Simulation summary

We ran r2SCAN+rVV10 on Hf(NEtMe)4 adsorbed on bare α-quartz SiO2(0001), closed by siloxane bridges (coverage 0.70 per nm², intact) and found that its shortest nonbonded H···O distance between adsorbate H and surface O is 2.60 Å, its largest change in Hf-N bond length on adsorption is -0.019 Å and its largest change in C-H bond length on adsorption is 0.011 Å.

When Mo(C6H6)2 adsorbed on 4H-SiC(0001), with one OH on each top Si atom (coverage 1.02 per nm², intact) is calculated with r2SCAN+rVV10 (remark: the gap nearly closes, so it's sensitive to the cell and method; an idealized termination), the shortest nonbonded H···O distance between adsorbate H and surface O is 2.37 Å.

We ran r2SCAN+rVV10 on SiPh(OMe)3 adsorbed on bare α-MoO3(010) (coverage 0.77 per nm², intact) and found that its shortest nonbonded H···O distance between adsorbate H and surface O is 2.49 Å.

We ran r2SCAN+rVV10 on ScCp3 adsorbed on hydroxylated α-Al2O3(0001), with 15.3 bridging OH per nm² (coverage 0.73 per nm², intact) and found that its shortest nonbonded H···O distance between adsorbate H and surface O is 2.17 Å and its largest change in Sc-C bond length on adsorption is -0.042 Å.